Calculated properties

rock-salt YN (Fm-3m) / PBEsol / longitudinal wave speed c$_L$ in a polycrystal: 7.574 km/s / transverse sound velocity v$_t$ of the polycrystalline aggregate: 4.642 km/s / θ$_D$ from elastic constants: 628.5 K